Simulation summary

Q: What does r2SCAN give for orthorhombic Ti3Ru3IrPt2Sn3 (#44)?
A: The atomic volume is 15.8 Å³ per atom.